Calculated properties

Sr4Bi2O in I4/mmm | DFT (r2SCAN) | shear modulus: 29 GPa | Young's modulus: 70 GPa
monoclinic In2Ga2GeSiAs3P in Cm, #8, donors: 10, acceptors: 10, bias: 0.3 | HSE06 with spin-orbit coupling | theoretical offset of the lowest direct gap above the band gap: 0.00 eV | n-side electron DOS mass: 0.19 m_e